First-principles data

crystal; symmetry; case; theory; remark; result
single hydrogen atom at an oxygen vacancy site in a-InGaZnO4; -; mean over 3 sites with 1 In + 1 Ga + 2 Zn around the site; HSE06; "a learned potential made the glass; not checked against measurements; the RPA puts such levels lower in energy; leaves out sites that trap nothing; some of its traps are shallow in r2SCAN, and may ionise in a larger cell"; "charge-state transition level (-/+) under the CBM -0.76 eV; (+1/-1) charge transition level below the conduction band minimum, after any downhill hop in each charge state -0.76 eV"
diamond cubic silicon; Fd-3m, cubic; substitutional manganese, charge -2, spin 5/2, about Td symmetry, nucleus: Si with 4 Si at 2.35 to 2.36 Å, 7.71 Å from the atom with the most spin, mean of 12 alike; PBEsol on HSE06 geometries; the isotropic part lacks core polarization; "Si-29 contact hyperfine constant -1.25 MHz; A_dip(²⁹Si) (A∥ = A_iso + 2A_dip) -0.23 MHz"
cyclo[CH(O)CHCHCHCH]* on Mo(111); -; -; rev-vdW-DF2; this method missed its lab check; energy of formation from H2O(g), CH4(g) and H2(g) 3.68 eV
gas-phase DEA channel MgI(OH) + e⁻ → MgI + OH⁻; -; -; ωB97M-V//ωB97X-D3(BJ); not checked against measurements; 0 K thermochemical threshold energy 2.92 eV
hydroxylated (0001) surface of wurtzite ZnO with 5.6 bridging OH groups per nm²; -; "surface O atom (bonded to 3 Zn, and to Ga of the adsorbate; level with the adsorbate-free surface's top heavy atom) beside the adsorbed product of the step O-H* + GaMe3 → O-GaMe2* + CH4, at a coverage of 0.92/nm²"; HSE06 ΔSCF on r2SCAN+rVV10 geometries; "its lab check passed, but had no case like this; the slab has an unscreened polarization field; the slab's own field lowers the top's lines by roughly 0.2 eV against the substrate's; the product may have lower forms"; "BE(O 1s) relative to E_vac of the surface prior to adsorption (single-line experimental calibration) 532.44 eV; ΔE_B(O 1s) relative to the substrate line -0.67 eV"
HCl adsorbed on Rh(111); -; -; r2SCAN+rVV10//rev-vdW-DF2; "the same calculation in rev-vdW-DF2 missed its lab check on binding energies; the slab's lower magnetic state isn't used"; "ΔG_ads (harmonic approximation, 200 °C, 10 Pa) 0.49 eV; ΔG_ads (harmonic approximation, 300 °C, 10 Pa) 0.68 eV; ΔG_ads (harmonic approximation, 400 °C, 10 Pa) 0.86 eV"
Si-O bond breaking by HF(aq) in SiO2 modeled as a SiF3-OSi(OSiH3)3 cluster; -; with 3 extra explicit water molecules and 1 M etchant, via an associative route; ωB97M-V/C-PCM//B3LYP-D4; this method missed its lab check; "ΔG‡ of TS4 measured from the separated reactants at 25 °C (Si–O scission and H transfer) 33.7 kJ/mol; G_rel of the product complex (25 °C, reference: infinitely separated reactants) 18.6 kJ/mol"
gaseous W(PF3); -; name: (trifluorophosphine)tungsten; r2SCAN-D4//ωB97X-D3(BJ); a ground state's spin is unsure; spin-state electronic energy gap (septet minus quintet) 0.05 eV